Simulation summary

1. Mo<sub>2</sub>V<sub>5</sub>Ti<sub>2</sub> (C2/m, #12): DFT (r2SCAN) field gradient Vzz (Ti) 1.47 ×10²¹ V/m², field gradient's asymmetry (Ti) 0.92, quadrupole coupling size (Ti) 8.77 MHz, highest NQR line (Ti) 1.71 MHz, field gradient Vzz (Mo) 2.22 ×10²¹ V/m², field gradient's asymmetry (Mo) 0.80
2. Ag<sub>3</sub>SF (C2/m, #12): DFT (r2SCAN) field gradient Vzz (S) 1.16 ×10²¹ V/m², field gradient's asymmetry (S) 0.39, quadrupole coupling size (S) 1.94 MHz, highest NQR line (S) 0.996 MHz, field gradient Vzz (F) 6.15 ×10²¹ V/m², field gradient's asymmetry (F) 0.53
3. Al<sub>2</sub>TiSc (P4/mmm, #123): DFT (r2SCAN) field gradient Vzz (Sc) -0.45 ×10²¹ V/m², field gradient's asymmetry (Sc) 0.00, quadrupole coupling size (Sc) 2.39 MHz, highest NQR line (Sc) 0.512 MHz, field gradient Vzz (Ti) 2.48 ×10²¹ V/m², field gradient's asymmetry (Ti) 0.00
4. Ni<sub>7</sub>HfP<sub>2</sub> (I4/mmm, #139): DFT (r2SCAN) field gradient Vzz (Hf) 0.94 ×10²¹ V/m², field gradient's asymmetry (Hf) 0.00, quadrupole coupling size (Hf) 76.7 MHz, highest NQR line (Hf) 16.4 MHz, field gradient Vzz (P) 2.14 ×10²¹ V/m², field gradient's asymmetry (P) 0.00
5. VAgCaO<sub>4</sub> (P2<sub>1</sub>/m, #11): DFT (r2SCAN) field gradient Vzz (Ag) -16.2 ×10²¹ V/m², field gradient's asymmetry (Ag) 0.19, field gradient Vzz (Ca) -1.04 ×10²¹ V/m², field gradient's asymmetry (Ca) 1, quadrupole coupling size (Ca) 1.02 MHz, highest NQR line (Ca) 0.196 MHz
6. InIrRuY<sub>2</sub> (Imm2, #44): DFT (r2SCAN) field gradient Vzz (In) 21.9 ×10²¹ V/m², field gradient's asymmetry (In) 0.64, quadrupole coupling size (In) 408 MHz, highest NQR line (In) 65.8 MHz
7. AlRu<sub>5</sub>Y<sub>2</sub>Si<sub>2</sub> (P4/mbm, #127): DFT (r2SCAN) field gradient Vzz (Si) -0.68 ×10²¹ V/m², field gradient's asymmetry (Si) 0.12
8. Al<sub>9</sub>Ga<sub>2</sub>Ag (P4/mmm, #123): DFT (r2SCAN) field gradient Vzz (Ag) -1.27 ×10²¹ V/m², field gradient's asymmetry (Ag) 0.00, field gradient Vzz (Ga) -1.09 ×10²¹ V/m², field gradient's asymmetry (Ga) 0.00, quadrupole coupling size (Ga) 4.49 MHz, highest NQR line (Ga) 2.25 MHz
9. VIn<sub>2</sub>MgF<sub>6</sub> (Fm-3m, #225): r²SCAN+U field gradient Vzz (Mg) 0.00 ×10²¹ V/m², field gradient Vzz (In) 0.00 ×10²¹ V/m², field gradient Vzz (V) 0.00 ×10²¹ V/m², field gradient Vzz (F) 5.63 ×10²¹ V/m², field gradient's asymmetry (F) 0.00
10. C14H12N2O3S (P-1): r²SCAN+rVV10 field gradient Vzz (S) 7.79 ×10²¹ V/m², field gradient's asymmetry (S) 0.03, quadrupole coupling size (S) 13.1 MHz, highest NQR line (S) 6.54 MHz
11. TiSnBi (Fddd): DFT (r2SCAN) field gradient Vzz (Bi) -65.3 ×10²¹ V/m², field gradient's asymmetry (Bi) 0.50, quadrupole coupling size (Bi) 667 MHz, highest NQR line (Bi) 109 MHz
12. AuIrTi<sub>6</sub> (Pm-3, #200): DFT (r2SCAN) field gradient Vzz (Ti) 4.77 ×10²¹ V/m², field gradient's asymmetry (Ti) 0.56, quadrupole coupling size (Ti) 28.5 MHz, highest NQR line (Ti) 5.91 MHz
13. Zn8GaAl6 (P-3): DFT (r2SCAN) field gradient Vzz (Ga) 6.42 ×10²¹ V/m², field gradient's asymmetry (Ga) 0.00, quadrupole coupling size (Ga) 26.5 MHz, highest NQR line (Ga) 13.3 MHz, field gradient Vzz (Al) -1.18 ×10²¹ V/m², field gradient's asymmetry (Al) 0.62
14. Na2Pb3I8 (C2/m): r²SCAN+rVV10 field gradient Vzz (Na) 0.22 ×10²¹ V/m², field gradient's asymmetry (Na) 0.13, quadrupole coupling size (Na) 0.562 MHz, highest NQR line (Na) 0.282 MHz
15. Nb<sub>2</sub>KPS<sub>10</sub> (Pca2<sub>1</sub>, #29): r²SCAN+rVV10 field gradient Vzz (K) -1.51 ×10²¹ V/m², field gradient's asymmetry (K) 0.73, quadrupole coupling size (K) 2.20 MHz, highest NQR line (K) 1.19 MHz, field gradient Vzz (P) -2.76 ×10²¹ V/m², field gradient's asymmetry (P) 0.69
16. WCaO<sub>4</sub> (I4<sub>1</sub>/a, #88): DFT (r2SCAN) field gradient Vzz (Ca) -1.27 ×10²¹ V/m², field gradient's asymmetry (Ca) 0.00, quadrupole coupling size (Ca) 1.25 MHz, highest NQR line (Ca) 0.268 MHz, field gradient Vzz (W) 15.6 ×10²¹ V/m², field gradient's asymmetry (W) 0.00